DFT results

compound  case  method  remark  result
substitutional Co on Ru sites at the RuAl(110)/O-terminated α-quartz SiO₂(0001) coincidence interface  one solute atom per 1.26 nm², with SiO₂ strained 1.1% and -1% to fit a 10:6 surface-cell match at 0° rotation  DFT (PBEsol)  not checked against measurements; an idealized interface, with no sites tried inside the SiO2; the partner has distorted; the interface was relaxed in a higher electronic state  E_seg at the most stable segregation site, relative to a substitutional site in bulk RuAl (negative if bound) -0.55 eV
P_Al substitutional defect at the coincidence-site interface of RuAl(110) and TiN(111) with N termination of TiN  one solute atom per 1.64 nm², with TiN strained 1.7% and -1.2% to fit a 13:21 surface-cell match at 11.3° rotation  DFT (PBEsol)  not checked against measurements; an idealized interface, with no sites tried inside the TiN  E_seg at the most stable segregation site, relative to a substitutional site in bulk RuAl (negative if bound) 0.04 eV
Co occupying a Ru site at the coincidence-site-lattice Σ9 (221)[1-10] symmetric tilt boundary in CsCl-type RuAl  solute swapped for a Ru atom 1.3 Å from the plane of the boundary, one per 0.80 nm² of boundary area  r2SCAN meta-GGA  not checked against measurements  segregation energy from substitutional solution in the RuAl bulk (negative when the solute is bound) -0.08 eV
Co on the Ru site at the coincidence interface between RuAl(110) and Si-terminated 3C-SiC(111)  one solute atom per 1.64 nm², with SiC strained 0.8% and -1.3% to fit a 13:20 surface-cell match at 16.1° rotation  r2SCAN meta-GGA  not checked against measurements; an idealized interface, with no sites tried inside the SiC  E_seg at the most stable segregation site, relative to a substitutional site in bulk RuAl (negative if bound) -0.26 eV